Simulation summary

compound; space group; theory; result
Mo2HgTe4; P-3m1, trigonal; HSEsol; "theoretical direct gap Eg^dir 1.51 eV; theoretical E_gap with SO coupling 1.10 eV; density ρ 8.46 g/cm³; energy relative to competing phases 22 meV per atom"
HfTa2C3; Cmcm; r2SCAN; "density ρ 13.87 g/cm³; energy relative to competing phases 14 meV per atom; cohesive energy 8.36 eV per atom; total DOS at the Fermi energy 0.35 per eV per atom"